trigonal MgZnW2N4 in No. 164
functional: r2SCAN
average QTAIM charge of Mg: 1.73 e
average QTAIM charge of Zn: 1.26 e
average QTAIM charge of W: 1.86 e
average QTAIM charge of N: -1.68 e

orthorhombic Ca3Ag2Au in No. 65
functional: r2SCAN
remark: metallic, and in good metals electrons carry most of the heat
bulk/shear modulus ratio: 2.67
longitudinal sound velocity v_L: 3.32 km s⁻¹
v_t: 1.66 km s⁻¹
average sound velocity: 1.86 km s⁻¹
Debye temperature θ_D: 191 K
theoretical minimum κ_L: 0.44 W/(m·K)

triclinic C32H30N6O6V2 in No. 2
functional: r²SCAN+rVV10 shifted to the HSE06 gap
long-wavelength refractive index: 1.86
ion-clamped dielectric constant: 3.45
refractive index at a wavelength of 589 nm: 1.93
zero-frequency electronic birefringence Δn(0): 0.261
birefringence at a wavelength of 589 nm: 0.310
Abbe number: 13

tetragonal MgFeRhO4 in No. 91
functional: r²SCAN+U
E above hull: 0.0 meV atom⁻¹
crystallographic density D_x: 5.49 g cm⁻³

hexagonal Hf3Ni2Zn3 in No. 189
functional: r2SCAN
avg. Bader vol. (Hf): 14.4 Å^3
avg. Bader vol. (Ni): 16.7 Å^3
avg. Bader vol. (Zn): 17.7 Å^3

tetragonal CuAu2InTe4 in No. 121
functional: r²SCAN+rVV10
V_zz(Cu): -0.43 ×10²¹ V/m²
Cu-site field-gradient asymmetry parameter: 0.00
magnitude of C_Q(Cu): 2.30 MHz
highest Cu NQR frequency: 1.15 MHz
V_zz(In): 0.95 ×10²¹ V/m²
In-site field-gradient asymmetry parameter: 0.00

tetragonal DyScSb in No. 129
functional: r²SCAN+rVV10
Sc local moment (4f moments not included): 0.28 μ_B

tetragonal CeNI in No. 129
functional: HSE06
calculated E_g (direct): 2.22 eV
calculated band gap in the presence of spin-orbit coupling: 1.88 eV
calculated minimum vertical band gap in the presence of SOC: 1.88 eV

orthorhombic HfAgZn2 in No. 63
functional: r2SCAN
hyperbolic window width: 0.00 eV
mean imaginary dielectric constant ε₂ due to interband transitions at wavelengths of 800 to 2500 nm: 37

Li3Bi2NpSe6 in C2/m
functional: r2SCAN
maximum sphere-projected spin moment: 3.74 μ_B

trigonal PbZrV2O8 in No. 164
functional: r2SCAN
energy separation ΔE to the next valence band: 0.06 eV

SrMn4F12 in Im-3m
functional: r²SCAN+U
volume-specific absorption cross-section σ_abs/V of a small sphere in H₂O (400–700 nm): 2.3 μm²/μm³
volume-specific absorption cross-section σ_abs/V of a small sphere in H₂O (700–1350 nm): 42 μm²/μm³

orthorhombic Rb3CuSi4 in No. 59
functional: HSE06
calculated band gap: 1.62 eV

VMo2B2 in P4/mbm
functional: r2SCAN
Fermi-level density of states: 0.49 per eV per atom

orthorhombic Ba2CuAsP in No. 59
functional: r²SCAN+rVV10
optical reflectivity R at 450 nm: 30 %
optical reflectivity R at 550 nm: 33 %
optical reflectivity R at 633 nm: 30 %
optical reflectivity R at 650 nm: 30 %

tetragonal LaRhAsO in No. 129
functional: r2SCAN
ε_2^inter(0.5 eV): 7.9
ε_2^inter(0.75 eV): 8.0
ε_2^inter(1 eV): 7.8
ε_2^inter(1.25 eV): 3.2
ε_2^inter(1.5 eV): 2.4
ε_2^inter(2 eV): 6.7